DFT results

[LAK on r2SCAN geometries] amorphous phase of In-Ga-Zn-O with 5:1:6 cation stoichiometry, Zn atom (bonded to 4 O; 3.89 Å from the defect) at an O vacancy holding one H (charge -1; as H on metal; the missing O was bonded to 2 In and 1 Ga; nearest metals Ga at 1.6 Å, In at 1.7 Å, In at 2.4 Å, Zn at 3.3 Å and Zn at 3.7 Å) (remark: such values missed their lab check; a learned potential made the glass; it may ionize in a larger cell; metals trap two of the electrons, and in HSE06 such forms are almost never as stable as charge +1): quadrupole coupling C_Q of ⁶⁷Zn = -23.9 MHz
[r2SCAN+rVV10] α-cristobalite SiO2(101) surface with 4.9 single silanol groups per nm², band of the O-H stretch of OH bonded to Hf (the 2nd highest in wavenumber of 3 such; one mode per cell) at the reacting site before the step Hf-O-H* + ZnEt2 → Hf-O-ZnEt* + C2H6 (earlier: HfCl4 binds at O-H and loses Cl as HCl, then H2O replaces the grafted group's Cl with OH, releasing HCl (three times)), 1.6 nm² per periodic cell: mean length of the stretching bonds = 0.959 Å, Cartesian force constant between the bond's two atoms (along the bond) = 51.2 eV/Å²
[harmonic transition-state theory on RPBE//rev-vdW-DF2] I transfer from adsorbed SiFI3 to the Mo/Si-terminated tetragonal MoSi2(110) surface to give SiFI2* and I* (remark: it probably has a faster way to split): log10 of the forward rate constant in s⁻¹ (200 °C) = 9.6, log10 of the forward rate constant in s⁻¹ (300 °C) = 10.1, log10 of the forward rate constant in s⁻¹ (400 °C) = 10.5, log10 of the backward rate constant in s⁻¹ (300 °C, per site at unit coverages) = 3.3, log10 of the reaction probability per collision from the gas (300 °C) = 0.0
[r2SCAN on HSE06 geometries] baddeleyite-type HfO2, substitutional aluminum impurity at the hafnium site adjacent to a substitutional niobium impurity at the hafnium site, charge +1, spin 1/2, about C1 symmetry, nucleus: Hf with 7 O at 2.03 to 2.32 Å, 2.32 Å from the atom with the most spin (remark: a lower, rearranged state exists): net spin on the atom (in its Voronoi cell) = -0.010 electrons
[r2SCAN ΔSCF on r2SCAN+rVV10 geometries] (010)-oriented β-Ga2O3 with a hydroxylated surface (terminal OH: 5.8 × 10¹⁴ cm⁻², bridging OH: 5.8 × 10¹⁴ cm⁻²), surface Ga atom (bonded to 5 O, and to O of the adsorbate; 1.8 Å below the adsorbate-free surface's top heavy atom) beside the adsorbed product of the step O-GaEt2* + H2O → O-GaEt(OH)* + C2H6 (earlier: GaEt3 binds at O-H and loses Et as C2H6), at a coverage of 0.73/nm² (remark: its lab check passed, but had no case like this; the product may have lower forms): core-level Ga 2p3/2 binding-energy shift (relative to the substrate's own line) = -0.19 eV, initial-state part of the Ga 2p3/2 shift (relative to the substrate's own line) = -0.44 eV, final-state (screening) part of the Ga 2p3/2 shift (relative to the substrate's own line) = 0.25 eV
[r2SCAN+rVV10] clean AlN(11-20), reaction Si2H6(g) → SiH3* + SiH3* (dissociative adsorption; SiH3 goes to the N atom and SiH3 to the Al atom) at two bonded surface atoms (bare Al and bare N), 1.07 nm² cell (remark: charges from the smooth valence density): Bader charge of the reacting N atom at the transition state = -2.41 e, Bader charge of the reacting Al atom at the transition state = 2.35 e
[DFT (r2SCAN)] orthorhombic Hf0.5Zr0.5O2 between W(001) electrodes with 6.0 more O per nm², added N atom (bonded to 4 W at 1.90 to 2.17 Å; in the electrode's outer plane that the polarization points towards) at interstitial N (in the electrode's outer plane that the polarization points towards) in a stack (remark: one small model of the interface; the stack has a lower, rebuilt form; atoms move off their sites): Bader charge of N (ground state) = -1.50 e
[HSE06 (partly with r2SCAN force constants) + T-matrix] zincblende SiC, substitutional zinc impurity at the silicon site, in the q = -2 charge state (remark: not checked against measurements; the defect's scattering is probably a little low; a charged defect's resonance can depend on the cell's size): lowest resonant phonon-scattering frequency (sharp or broad, from the scattering phase shifts) = 5.4 THz
[LC-ωPBE-D3(BJ)/SMD//B3LYP-D4] aqueous cleavage of the Ge-Ge bond of GeH2-Ge on an edge of a ten-atom cage cut from germanium and capped with H, as on a (100) face (a cluster model of germanium) by F⁻, with 3 extra water molecules treated explicitly, 1 mol L⁻¹ etchant, direct pathway involving no adduct (remark: this method missed its lab check; the change with temperature is unreliable; ωB97M-V's barriers for Ge and SiGe are far above those from measured etch rates): log10 of the Eyring rate per bond in s⁻¹ (80 °C, 1 mol/L of etchant) = -14.2
[hybrid DFT (HSE06)] monoclinic ZrO2, substitutional chlorine impurity at the oxygen site adjacent to a substitutional yttrium impurity at the zirconium site, most stable configuration of each charge state (remark: the supercell may bias an open shell's anisotropy; unreliable, as a carrier is only weakly bound; not checked against measurements): transition level above the valence band top at a hydrostatic volume change of -1.5% (0/-1) = 5.014 eV, transition level above the valence band top at a hydrostatic volume change of +1.5% (0/-1) = 4.943 eV, transition level above the valence band top at -2% biaxial strain in the (001) plane (0/-1) = 5.071 eV, transition level above the valence band top at +2% biaxial strain in the (001) plane (0/-1) = 4.918 eV, transition level above the valence band top at -1% strain under uniaxial stress along [100] (0/-1) = 5.014 eV, transition level above the valence band top at +1% strain under uniaxial stress along [100] (0/-1) = 4.926 eV
[HSE06 on r2SCAN geometries] amorphous phase of In-Ga-Zn-O with 1:2:1 cation stoichiometry, O atom (bonded to 1 In, 1 Ga and 1 Zn; 2.92 Å from the defect) at an O vacancy holding one H (charge +1; as H on metal; the missing O was bonded to 1 In and 2 Ga; nearest metals Ga at 1.8 Å, In at 2.3 Å, Zn at 2.8 Å, Zn at 2.8 Å and Zn at 3.1 Å) (remark: such values missed their lab check; a learned potential made the glass): quadrupole coupling C_Q of ¹⁷O = 3.87 MHz
[r2SCAN-D4//ωB97X-D3(BJ)] reactant-side complex (gas-phase silylation, YCl3 + SiH2Cl2 → Y(SiHCl2)Cl2 + HCl), singlet spin state (remark: not checked against measurements): enthalpy at 298 K relative to the separated reactants = -60.1 kJ/mol
[HISS] hexagonal La2O3 (space group P-3m1), Sn on La's site, net spin 1 μB at charge -2 and 0 μB at charge -3 (remark: one charge is never the lowest (negative U); the same atoms are lower as another defect; such values missed their lab check): relaxation energy (charge -2, from the geometry of charge -3) = 0.97 eV, Huang Rhys factor (charge -2, from the geometry of charge -3) = 41, effective phonon energy (charge -2, along the -2/-3 configuration coordinate) = 18 meV, relaxation energy (charge -3, from the geometry of charge -2) = 1.05 eV, Huang Rhys factor (charge -3, from the geometry of charge -2) = 41, effective phonon energy (charge -3, along the -2/-3 configuration coordinate) = 20 meV
[PBE0-D3(BJ) on r2SCAN+rVV10 geometries] GeSe in non-crystalline form, reaction Ge-Ge + NH3 → Ge-NH2 + H-Ge of one molecule with one Ge-Ge bond, single bond picked as typical, 2.6 Å, attacked Ge with Se/Ge neighbour counts 3/1, leaving Ge with Se/Ge counts 2/1, angles 94° and 103° to the bond (remark: the same calculation in r2SCAN+rVV10 missed its lab check on reaction energies; a learned potential made the glass; the attacked bond doesn't fully break): reaction energy (from the free gas and the empty glass, negative if favourable) = 1.60 eV
[DFT (r2SCAN)] amorphous In-Ga-Zn oxide (In:Ga:Zn = 3:2:1), O atom (bonded to 3 In at 2.04 to 2.12 Å), defect-free, quenched sample 5 (remark: such values missed their lab check; a learned potential made the glass): quadrupole coupling C_Q of ¹⁷O = 4.77 MHz, field-gradient asymmetry η = 0.65
[DFT (r2SCAN)] gallium nitride GaN, substitutional manganese impurity at the gallium site adjacent to hydrogen in an interstitial position, N↑ − N↓ equivalent to 3 μB at q = +2 and 4 μB at q = +1 (remark: the pair isn't bound at some charges; the carrier changes its orbital on the way; such barriers missed their lab check, and real ones can be far lower): classical capture barrier from the configuration-coordinate curves (hole capture at charge +1) = 0.08 eV
[RPBE] P diffusion along the Ir Σ5(001) twist GB (fcc) (remark: the same calculation in r2SCAN missed its lab check): migration barrier of the pair of substitutional P and a vacancy on Ir sites (along [310]) = 1.45 eV, migration barrier of the pair of substitutional P and a vacancy on Ir sites (along [-130]) = 1.26 eV, migration barrier of the P interstitial or interstitialcy (along [310]) = 1.53 eV, migration barrier of the P interstitial or interstitialcy (along [-130]) = 1.52 eV
[HSE06 on r2SCAN geometries] tetragonal titanium oxide TiO2 (space group P42/mnm), cleavage fracture on (111) planes, rutile-type, interlocking corrugated cut (0.24 Å), both surfaces ending in O (remark: not checked against measurements; may depend on the slab's thickness; the clean faces are a reconstruction, which may need heat to form): relaxed work of separation (both faces together, in the 1×1 cell) = 2.20 J/m²
[DFT (r2SCAN)] cubic RhAl intermetallic (space group Pm-3m), lithium diffusing by the vacancy mechanism, replacing rhodium, with a rhodium-site vacancy as its partner (remark: not checked against measurements): solute-vacancy binding energy (positive if they attract) = 0.07 eV
[rev-vdW-DF2] decomposition of chemisorbed or physisorbed Hf(NH)F to surface-bound HfNF and H on Hf/N-terminated HfN(100) (remark: the barrier may be too low, as DFT didn't follow the whole path): N-H distance in the transition state (breaking bond) = 1.50 Å, magnitude of the transition state's imaginary frequency (rigid slab) = 1256 cm-1, net Bader charge on the adsorbate in the transition state = -0.83 e, zero-point correction to the forward barrier = -0.12 eV
[HSE06 on r2SCAN geometries] a-InZnO (In:Zn = 1:5), Zn atom (bonded to 4 O; 3.18 Å from the defect) at an O vacancy holding one H (charge +1; as H on metal; the missing O was bonded to 2 In and 2 Zn; nearest metals Zn at 2.0 Å, Zn at 2.0 Å, In at 2.2 Å, In at 2.9 Å and Zn at 3.2 Å) (remark: such values missed their lab check; a learned potential made the glass): quadrupole coupling C_Q of ⁶⁷Zn = 16.3 MHz
[HSE06-D3(BJ)//r2SCAN+rVV10] Ge(100)-(2×1) surface with every surface dimer terminated by one Br per atom, etch step (*Ge)2(*GeBr)GeBr + Cl(g) → (*Ge)2GeBrCl + *GeBr• (Cl• breaking the Ge-Ge dimer bond), 1.28 nm² slab cell (remark: this method missed its lab check on barriers; a barrierless path may exist; semilocal DFT tends to lower or remove radicals' barriers; without the halogen atom's spin-orbit coupling): transition-state energy (relative to the separated reactants) = -1.14 eV
[HSE06 on r2SCAN geometries] amorphous phase of In-Ga-Zn-O with 4:1:1 cation stoichiometry, O atom (bonded to 2 In and 1 Ga at 1.89 to 2.24 Å), pristine structure from quench run 5 (remark: such values missed their lab check; a learned potential made the glass): quadrupole coupling C_Q of ¹⁷O = 5.09 MHz
[DFT (r2SCAN)] amorphous phase of In-Ga-Zn-O with 2:1:3 cation stoichiometry, Ga atom (bonded to 4 O at 1.81 to 1.85 Å), pristine structure from quench run 4 (remark: such values missed their lab check; a learned potential made the glass): quadrupole coupling C_Q of ⁷¹Ga = 13.7 MHz, field-gradient asymmetry η = 0.79